formula	system	theory	remark	apparent barrier (transition state vs. separated reactants) [eV]	activation barrier from the adsorbed state [eV]	transition-state destabilization by the inhibitor (positive if raised), inhibited minus uninhibited surface at their respective best sites [eV]	ΔE_rxn (separated reactants → adsorbed products) [eV]	E(separated products) − E(separated reactants) [eV]
amorphous SiO₂ surface with an OH density of 4.1 nm⁻²	reaction W(CO)6 → W(CO)5* + CO at a full inhibitor layer of (dimethylamino)trimethylsilane (bound by SiMe3(NMe2) + H* → SiC3H9* + C2H7N; 2.8 per nm²), less one molecule per cell,, 1.45 nm² cell	ωB97M-V//r2SCAN+rVV10	not checked against measurements; one patch of a glass that a learned potential made; the slab has a lower form	0.89	1.56	0.48	0.45	0.63